At the r2SCAN+rVV10 level, ZrHfPb2O6 [P4/mmm, no. 123] (same cell size and shape as Pb2HfTiO6) shows a conduction-band effective mass of 0.27 m₀. According to PBEsol, Hf2ZrBa3O9 [P4/mmm, no. 123] has a conduction-band effective mass of 0.51 m₀. According to PBEsol, cubic PbCsF3 (uniaxially strained by +0.75% along [001]) has a conduction-band effective mass of 0.41 m₀. At the GLLB-SC level, ScGe2SbS5 [P3m1, no. 156] shows a conduction-band effective mass of 0.75 m₀. At the LDA level, trigonal Se [P3121] (remark: doubtful: it relaxed to a cell whose proportions differ from the given one's by over 8%) shows a conduction-band effective mass of 0.05 m₀. At the LDA level, Ca2BiTaO6 [I4/m] shows a conduction-band effective mass of 0.68 m₀. At the r2SCAN level, Hf2ZnMgO6 [R3, no. 146] (remark: doubtful) shows a conduction-band effective mass of 0.45 m₀. At the PBEsol level, Cd2SiGeO6 [R-3] shows a conduction-band effective mass of 0.22 m₀.